Calculated properties

## monoclinic B3 O8 Rb2 Sb1 [P2_1/c], O vacancy (V_{O}), Wyck. 4e, frac. coords [0.05, 0.65, 0.71]
r²SCAN with HSE06 band edges results
remark: further charges may be stable
transition level above valence band (+2/+1): 2.18 eV
transition level below conduction band (+2/+1): 3.49 eV
transition level above valence band (+1/0): 2.40 eV
transition level below conduction band (+1/0): 3.27 eV